First-principles data

Crystal, Space group, System, Theory, Remark, Result
ordered Ba₁.₅Sr₀.₅CuO₂Se, "I4mm, #107", -, r2SCAN+rVV10, -, average volume per atom 19.2 Å3/atom
Cs₂CdS₂, "Ibam, #72", (010)-plane biaxial strain: +0.8%, DFT-PBEsol, without LO-TO splitting, maximum zone-center phonon frequency (no LO-TO splitting) 266 1/cm
K3Na6AsP2, Immm, -, DFT-r2SCAN, -, mass per unit volume 2.298 g/cm³; avg. NN distance rNN 3.114 angstrom; length of lattice vector a 5.113 angstrom; b lattice parameter 7.228 angstrom; c-axis length 15.33 angstrom; average bond length from P to its 8 closest atoms 3.116 angstrom
RuAl5, Pmmm, -, SCAN, -, computed band-gap energy 0.00 eV
strontium monoaluminate, "P2₁/m, #11", -, r2SCAN+rVV10, doubtful, harmonic mean of the directional hole effective masses 1.051 mₑ
SrSnO₂, "Pmmn, #59", -, r2SCAN+rVV10, -, E_form -2.19 eV/atom
CdMnTe₂, "Pmm2, #25", in the unit cell of CdZnTe₂, DFT-PBEsol, without LO-TO splitting, maximum zone-center phonon frequency (no LO-TO splitting) 205 1/cm
ordered Mg₀.₈Zn₀.₂Te, "R3m, #160", -, DFT-r2SCAN, -, E_form -0.95 eV/atom